Computed values

Crystal & Space group & System & Method & Remark & Result \\
\hline
aluminum nitride (AlN) & - & $\mathrm{Mo_{Al}}$ defect, μ$_{tot}$(q = +2) = 1 μB, μ$_{tot}$(q = +1) = 2 μB & r2SCAN & from an extrapolated curve; such barriers missed their lab check, and real ones can be far lower & classical capture barrier from the configuration-coordinate curves (hole capture at charge +1) 0.08 eV \\
4H-SiC & - & $\mathrm{B_{C}}$–$\mathrm{Mg_{Si}}$ center, C(k) and Si(k) sites, spin moment 2 μB in the +1 charge state and 1 μB in the 0 charge state, with the 0 state in a metastable geometry & HISS & one charge is never the lowest (negative U); from an extrapolated curve; such barriers missed their lab check, and real ones can be far lower & classical capture barrier from the configuration-coordinate curves (electron capture at charge +1) 0.23 eV \\
wurtzite GaN & P63mc & As on N's site next to F on N's site, net spin 1 μB at charge +1 and 0 μB at charge 0 & DD-r²SCAN & one charge is never the lowest (negative U); such barriers missed their lab check, and real ones can be far lower & classical capture barrier from the configuration-coordinate curves (electron capture at charge +1) 0.04 eV; Marcus capture barrier (electron capture at charge +1) 0.05 eV; Marcus capture barrier (hole capture at charge 0) 0.32 eV \\
InGaZnO4 & P2/m & Al on Zn's site next to a vacancy of In, with its cations ordered, on the In site with 6 O neighbours at a mean 2.19 Å, net spin 1 μB at charge -1 and 0 μB at charge -2 & DD-r²SCAN & from an extrapolated curve; such barriers missed their lab check, and real ones can be far lower & classical capture barrier from the configuration-coordinate curves (hole capture at charge -2) 0.17 eV \\
bixbyite In$_2$O$_3$ & No. 206 & $\mathrm{Zn_{In}}$–$\mathrm{V_{In}}$ center, 6-fold O-coordinated In site (mean distance 2.18 Å) and 6-fold O-coordinated In site (mean distance 2.19 Å), total magnetic moment 3 μB for q = +1 and 2 μB for q = 0 & r2SCAN & the same atoms are lower as another defect; the spin is unsure; the host also self-traps holes; such barriers missed their lab check, and real ones can be far lower & classical capture barrier from the configuration-coordinate curves (hole capture at charge 0) 0.01 eV; Marcus capture barrier (hole capture at charge 0) 0.01 eV \\
baddeleyite (ZrO$_2$) & - & $\mathrm{Bi_{Zr}}$ defect, μ$_{tot}$(q = +1) = 0 μB, μ$_{tot}$(q = 0) = 1 μB & r2SCAN & one charge is never the lowest (negative U); the host also self-traps holes; such barriers missed their lab check, and real ones can be far lower & classical capture barrier from the configuration-coordinate curves (hole capture at charge 0) 0.09 eV; Marcus capture barrier (hole capture at charge 0) 0.06 eV \\
hexagonal La$_2$O$_3$ & - & $\mathrm{Ni_{La}}$ defect, spin state with total moment 2 μB for defect charge -1 and 1 μB for defect charge -2, metastable form of the defect at charge -2 & r2SCAN & it has rearranged away from the named sites; one vibration describes it poorly; the carrier changes its orbital on the way; from an extrapolated curve; such barriers missed their lab check, and real ones can be far lower & classical capture barrier from the configuration-coordinate curves (electron capture at charge -1) 0.00 eV \\
zinc telluride (ZnTe) & - & $\mathrm{Sb_{Zn}}$ defect, μ$_{tot}$(q = +1) = 0 μB, μ$_{tot}$(q = 0) = 1 μB & HISS & one vibration describes it poorly; from an extrapolated curve; such barriers missed their lab check, and real ones can be far lower & classical capture barrier from the configuration-coordinate curves (electron capture at charge +1) 0.05 eV \\
β-Si$_3$N$_4$ & - & $\mathrm{P_{Si}}$–$\mathrm{V_{N}}$ center, N site surrounded by 3 Si atoms averaging 1.74 Å away, m$_{tot}$(q = 0) = 0 μB, m$_{tot}$(q = -1) = 1 μB & DD-r²SCAN & one charge is never the lowest (negative U); from an extrapolated curve; such barriers missed their lab check, and real ones can be far lower & classical capture barrier from the configuration-coordinate curves (electron capture at charge 0) 0.34 eV \\
alpha-Al$_2$O$_3$ & - & $\mathrm{C_{Al}}$ defect, μ$_{tot}$(q = -2) = 1 μB, μ$_{tot}$(q = -3) = 2 μB & HSE06 & one charge is never the lowest (negative U); the spin is unsure; such barriers missed their lab check, and real ones can be far lower & classical capture barrier from the configuration-coordinate curves (electron capture at charge -2) 0.02 eV; Marcus capture barrier (electron capture at charge -2) 0.03 eV \\
rutile TiO2 & P42/mnm & Os on Ti's site, net spin 3 μB at charge +1 and 2 μB at charge 0 & HSE06 & the carrier changes its orbital on the way; depends on the cell's size; from an extrapolated curve; such barriers missed their lab check, and real ones can be far lower & classical capture barrier from the configuration-coordinate curves (electron capture at charge +1) 0.02 eV \\
zinc oxide (ZnO) & - & $\mathrm{Ga_{Zn}}$–$\mathrm{V_{O}}$ center, spin state with total moment 0 μB for defect charge +3 and 1 μB for defect charge +2, metastable form of the defect at charge +2 & DD-r²SCAN & one charge is never the lowest (negative U); the pair isn't bound at some charges; from an extrapolated curve; such barriers missed their lab check, and real ones can be far lower & classical capture barrier from the configuration-coordinate curves (electron capture at charge +3) 0.00 eV; Marcus capture barrier (electron capture at charge +3) 0.00 eV; Marcus capture barrier (hole capture at charge +2) 0.29 eV \\
Si & - & $\mathrm{C_{i}}$–$\mathrm{N_{i}}$ center, μ$_{tot}$(q = 0) = 1 μB, μ$_{tot}$(q = -1) = 0 μB & HISS & such barriers missed their lab check, and real ones can be far lower & classical capture barrier from the configuration-coordinate curves (electron capture at charge 0) 0.07 eV; Marcus capture barrier (electron capture at charge 0) 0.07 eV; Marcus capture barrier (hole capture at charge -1) 1.97 eV \\
bixbyite Y$_2$O$_3$ & - & $\mathrm{Hf_{Y}}$ defect, on Y bonded to 6 O at 2.28 Å on average, magnetization 0 μB per cell at charge +1 and 1 μB per cell at charge 0, not the lowest-energy form at charge +1 & HSE06 & from an extrapolated curve; such barriers missed their lab check, and real ones can be far lower & classical capture barrier from the configuration-coordinate curves (electron capture at charge +1) 0.12 eV; Marcus capture barrier (electron capture at charge +1) 0.13 eV \\
β-Ga$_2$O$_3$ & - & $\mathrm{S_{O}}$ defect, O site surrounded by 3 Ga atoms averaging 1.91 Å away, m$_{tot}$(q = +1) = 1 μB, m$_{tot}$(q = 0) = 0 μB & r2SCAN & one charge is never the lowest (negative U); such barriers missed their lab check, and real ones can be far lower & classical capture barrier from the configuration-coordinate curves (electron capture at charge +1) 0.82 eV \\
hafnium zirconium oxide (HfZrO$_4$) & No. 7 & $\mathrm{V_{O}}$–$\mathrm{V_{Zr}}$ center, on the O sublattice with 1 Hf and 2 Zr neighbours, average bond length 2.11 Å, total magnetization 1 μB for q = -1 and 0 μB for q = -2 & DD-r²SCAN & one charge is never the lowest (negative U); the carrier changes its orbital on the way; such barriers missed their lab check, and real ones can be far lower & classical capture barrier from the configuration-coordinate curves (electron capture at charge -1) 1.52 eV; Marcus capture barrier (electron capture at charge -1) 1.66 eV \\
rutile GeO2 & P42/mnm & Mo on Ge's site, net spin 1 μB at charge +1 and 2 μB at charge 0 & HISS & such barriers missed their lab check, and real ones can be far lower & classical capture barrier from the configuration-coordinate curves (electron capture at charge +1) 0.46 eV; Marcus capture barrier (electron capture at charge +1) 0.46 eV; classical capture barrier from the configuration-coordinate curves (hole capture at charge 0) 0.95 eV; Marcus capture barrier (hole capture at charge 0) 0.90 eV \\
rhombohedral AlLaO$_3$ & - & $\mathrm{Fe_{Al}}$ defect, μ$_{tot}$(q = +2) = 3 μB, μ$_{tot}$(q = +1) = 2 μB & r2SCAN & the spin is unsure; such barriers missed their lab check, and real ones can be far lower & classical capture barrier from the configuration-coordinate curves (hole capture at charge +1) 0.00 eV; Marcus capture barrier (hole capture at charge +1) 0.00 eV \\
tetragonal rutile SnO$_2$ & - & $\mathrm{C_{O}}$ defect, μ$_{tot}$(q = +3) = 1 μB, μ$_{tot}$(q = +2) = 0 μB & r2SCAN & it has rearranged away from the named sites; the same atoms are lower as another defect; one vibration describes it poorly; such barriers missed their lab check, and real ones can be far lower & classical capture barrier from the configuration-coordinate curves (hole capture at charge +2) 0.35 eV \\
magnesium oxide (MgO) & - & $\mathrm{Cd_{Mg}}$ defect, μ$_{tot}$(q = +1) = 1 μB, μ$_{tot}$(q = 0) = 0 μB & DD-r²SCAN & from an extrapolated curve; such barriers missed their lab check, and real ones can be far lower & classical capture barrier from the configuration-coordinate curves (hole capture at charge 0) 0.01 eV \\
monoclinic HfO$_2$ & - & $\mathrm{Nb_{Hf}}$–$\mathrm{Si_{Hf}}$ center, μ$_{tot}$(q = -2) = 1 μB, μ$_{tot}$(q = -3) = 2 μB & HSE06 & may be a broken-symmetry spin state; the pair isn't bound at some charges; the carrier changes its orbital on the way; such barriers missed their lab check, and real ones can be far lower & classical capture barrier from the configuration-coordinate curves (electron capture at charge -2) 0.08 eV; Marcus capture barrier (electron capture at charge -2) 0.07 eV \\
zinc-blende SiGe & F-43m & P on Ge's site next to a vacancy of Si, an ordered alloy, net spin 2 μB at charge -1 and 1 μB at charge -2 & HISS & the spin is unsure; from an extrapolated curve; such barriers missed their lab check, and real ones can be far lower & classical capture barrier from the configuration-coordinate curves (electron capture at charge -1) 0.00 eV \\
α-quartz SiO2 & P3221 & Ge on Si's site next to interstitial Na, net spin 0 μB at charge +1 and 1 μB at charge 0, in a metastable form at charge 0 & HISS & one charge is never the lowest (negative U); the carrier changes its orbital on the way; from an extrapolated curve; such barriers missed their lab check, and real ones can be far lower & classical capture barrier from the configuration-coordinate curves (electron capture at charge +1) 0.08 eV; Marcus capture barrier (electron capture at charge +1) 0.07 eV; Marcus capture barrier (hole capture at charge 0) 1.51 eV \\
wurtzite BeO & - & $\mathrm{B_{Be}}$ defect, spin state with total moment 1 μB for defect charge -2 and 0 μB for defect charge -3, metastable form of the defect at charge -2 & r2SCAN & one charge is never the lowest (negative U); one vibration describes it poorly; such barriers missed their lab check, and real ones can be far lower & classical capture barrier from the configuration-coordinate curves (electron capture at charge -2) 0.58 eV; Marcus capture barrier (electron capture at charge -2) 0.12 eV; Marcus capture barrier (hole capture at charge -3) 2.31 eV \\